Calculated properties

Crystal; Symmetry; Case; Theory; Remark; Result
Zr₂Te₄SeS; Pm; -; r²SCAN+D3(BJ)-ATM; -; "density of states within about 0.4 eV of the Fermi energy 0.166 states/eV per atom; excess enthalpy over a mechanical mixture of P21/m ZrTe₂S and P21/m ZrTe₂Se 0.641 meV/atom"
TaRhCo; P6₃/mmc; -; WC; -; density of states within about 0.2 eV of the Fermi energy 0.942 states/eV per atom
TiPd₇; Fm-3m; +3% biaxial (001) strain at constant perpendicular cell length; GFN1-xTB (tight binding); without LO-TO splitting; highest optical phonon frequency at Γ 186 1/cm
LaFe2Si; C2/m; -; PBEsol; doubtful: it relaxed to a cell whose proportions differ from the given one's by over 8%; theoretical Eg 0.00 eV